Q: What does DFT (r2SCAN) give for the (11-20) surface of VWTaC3 (space group P3m1) (6.1 Å film)?
A: The average DOS within approximately ±0.2 eV of the Fermi level is 0.437 states/eV per atom.

Q: What does HISS give for a (001) film of RhSb (about 10 Å thick, with As for the outermost Sb) (remark: doubtful)?
A: The average DOS within approximately ±0.2 eV of the Fermi level is 0.323 states/eV per atom.

Task: estimate the DFT (r2SCAN) result for a two-dimensional structure of ordered CoTeCl0.5Br0.5 (space group #25) (1 ML).
Answer: average DOS within approximately ±0.2 eV of the Fermi level 0.320 states/eV per atom, degree of spin polarisation around E_F 4.21 % and largest atomic spin magnetic moment 0.347 μB

Task: estimate the DFT (r2SCAN) result for a (100)-oriented Ga3TaV4 surface (space group #71) (film 8.5 angstroms in thickness).
Answer: average DOS within approximately ±0.2 eV of the Fermi level 0.684 states/eV per atom

Task: estimate the DFT (LDA) result for a (100)-oriented InNi2Sc2 surface (space group #127) (film 10.6 angstroms in thickness) (remark: doubtful).
Answer: average DOS within approximately ±0.2 eV of the Fermi level 0.659 states/eV per atom

Task: estimate the hybrid DFT (HSE06) result for CaGa2Pt2 (space group #139).
Answer: average DOS within approximately ±0.2 eV of the Fermi level 0.358 states/eV per atom

Task: estimate the hybrid DFT (HSE06) result for a (10-11)-oriented Cu2PdTi2Zn2 surface (space group #166) (film 3.6 angstroms in thickness).
Answer: average DOS within approximately ±0.2 eV of the Fermi level 0.375 states/eV per atom, degree of spin polarisation around E_F -16.85 % and largest atomic spin magnetic moment 1.106 μB

Task: estimate the DFT (PBEsol) result for a (010)-oriented SiY3 surface (space group #62) (film 4.5 angstroms in thickness).
Answer: average DOS within approximately ±0.2 eV of the Fermi level 1.692 states/eV per atom

Q: What does EV93 give for OsAl (space group Pm-3m)?
A: The average DOS within approximately ±0.2 eV of the Fermi level is 0.641 states/eV per atom and the average band velocity magnitude at E_F is 7.004 10⁵ m/s.

Task: estimate the DFT (PBEsol) result for a (11-20)-oriented Ge2Mg4PdPt surface (space group #187) (film 8.8 angstroms in thickness).
Answer: average DOS within approximately ±0.2 eV of the Fermi level 0.229 states/eV per atom

Task: estimate the BLYP result for a (100)-oriented Mo3Ta3W2 surface (space group #71) (film 8.0 angstroms in thickness).
Answer: average DOS within approximately ±0.2 eV of the Fermi level 0.823 states/eV per atom

Q: What does DFT (r2SCAN) give for a (001)-oriented Ni5Pt6Zn surface (space group #71) (film 11.4 angstroms in thickness)?
A: The average DOS within approximately ±0.2 eV of the Fermi level is 0.978 states/eV per atom, the degree of spin polarisation around E_F is -57.50 % and the largest atomic spin magnetic moment is 1.075 μB.

Q: What does SG4 give for the (100) surface of Au4InSi (space group P-1) (4.5 Å film) (remark: doubtful)?
A: The average DOS within approximately ±0.2 eV of the Fermi level is 0.375 states/eV per atom.

Task: estimate the DFT (r2SCAN) result for a (11-20)-oriented NiSi2Sr surface (space group #160) (film 5.8 angstroms in thickness).
Answer: average DOS within approximately ±0.2 eV of the Fermi level 0.459 states/eV per atom

Q: What does DFT (PBEsol) give for a (110)-oriented Hf5NbRu4 surface (space group #123) (film 9.1 angstroms in thickness)?
A: The average DOS within approximately ±0.2 eV of the Fermi level is 0.657 states/eV per atom.

Q: What does hybrid DFT (HSE06) give for the (110) surface of Co3Ga2 (space group P4/mmm) (4.0 Å film) (remark: doubtful: the cells may be in different spin or electronic states, so their differences needn't come from the stated change)?
A: The average DOS within approximately ±0.2 eV of the Fermi level is 0.195 states/eV per atom, the degree of spin polarisation around E_F is 16.39 % and the largest atomic spin magnetic moment is 2.038 μB.